First-principles data

Mn3Co3Ni4 [P4mm], gold substitutional on nickel (AuNi) (site 4 of 4), doped with 12.5% gold by DFT-PBEsol => unit-cell parameter a 2.462 Å, c 17.87 Å, average nearest-neighbor distance at the 12-coordinate dopant site 2.572 Å, volume change per atom 3.915 %